1. Zr3As2 (Pnma): DFT (r2SCAN) Im ε_inter at ħω = 0.5 eV 51, Im ε_inter at ħω = 0.75 eV 40, Im ε_inter at ħω = 1 eV 30, Im ε_inter at ħω = 1.25 eV 27, Im ε_inter at ħω = 1.5 eV 23, Im ε_inter at ħω = 2 eV 17
2. Pd2Au2Zn (I4/mmm): DFT (r2SCAN) total DOS at the Fermi energy calculated with SOC 0.26 per eV per atom
3. Sc2TaRh5B2 (P4/mbm): DFT (r2SCAN) ωp 3.87 eV, vF,rms 4.94 ×10⁵ m/s, ρλ 17.4 ×10⁻¹⁶ Ω m², smallest principal plasma frequency 1.81 eV, ωp,max 6.19 eV, resistivity × MFP along the best axis 7.23 ×10⁻¹⁶ Ω m²
4. Cu9Mg2Nd (P6_3/mmc): DFT (r2SCAN) average volume per atom 14.5 Å^3/atom
5. AlPd2Mg2 (Immm): DFT (r2SCAN) spectral width of the hyperbolic regime 0.00 eV, mean ε2 over 800–2500 nm (interband only, no Drude term) 24
6. NpCe2Rb3S6 (C2/m): r2SCAN+rVV10 net spin moment 0.50 μB per atom
7. SnZn2Zr (P4/mmm): DFT (r2SCAN) average volume per atom 18.1 Å^3/atom
8. RhNbSb (F-43m): DFT (r2SCAN) reflectance at a wavelength of 450 nm 57 %, reflectance at a wavelength of 550 nm 48 %, reflectance at a wavelength of 633 nm 40 %, reflectance at a wavelength of 650 nm 39 %
9. C20H34N6NiO4 (P-1): r2SCAN+rVV10 electron effective mass 20.00 mₑ
10. barium pyroarsenate (P-1): r2SCAN shifted to the HSE06 gap direct absorption edge (α = 1 μm⁻¹) 6.06 eV, calculated absorption edge offset above Eg 0.47 eV, direct absorption edge (α = 10 μm⁻¹) 6.71 eV, direct optical absorption coefficient α at λ = 589 nm 0.00 per μm, ideal solar cell efficiency η (thickness L = 0.5 μm, direct absorption) 0.0 %
11. NbZr3Se8 (R-3m): r2SCAN+rVV10 average Bader charge of Zr 1.99 e, average Bader charge of Nb 1.72 e, average Bader charge of Se -0.96 e
12. Gd2BaCl8 (C2/m): r2SCAN+rVV10 calculated minimum direct energy gap 3.41 eV
13. Ga4CuRh3 (I4/mmm): DFT (r2SCAN) 11 component of the elastic stiffness tensor in Voigt notation 257 GPa, 12 component of the elastic stiffness tensor in Voigt notation 125 GPa, 13 component of the elastic stiffness tensor in Voigt notation 152 GPa, 33 component of the elastic stiffness tensor in Voigt notation 205 GPa, 44 component of the elastic stiffness tensor in Voigt notation 80.0 GPa, 66 component of the elastic stiffness tensor in Voigt notation 79.9 GPa
14. In4La5Sr (P4/mmm): DFT (r2SCAN) spontaneous magnetization 0.043 T, spin polarization of the density of states at the Fermi level -6 %
15. Ag2CeTl2Se4 (C2/m): r2SCAN+rVV10 minimum Ag–Se interatomic distance 2.62 Å, minimum Ce–Se interatomic distance 2.88 Å, minimum Tl–Se interatomic distance 3.27 Å
16. Nd2NF3 (C2/m): r2SCAN shifted to the HSE06 gap refractive index at 589 nm for light polarized at 33° to a 1.93, RI at 589 nm (43° from the c axis) 1.99, refractive index n along [010] at λ = 589 nm 2.03